[DFT-r2SCAN] intermetallic HfAgSn₂ (I4/mmm): net moment = 0.00 μB per atom
[r2SCAN+DMFT at 600 K with a fixed double counting, paramagnetic] intermetallic Ni₃Pd₅Ag (I4mm), double counting: fixed, bands: r2scan, kelvin: 600: paramagnet's gap by DMFT = 0.0 eV, paramagnet's largest lasting local moment along one axis by DMFT = 0.70 μB, largest instantaneous local moment along one axis by DMFT = 1.04 μB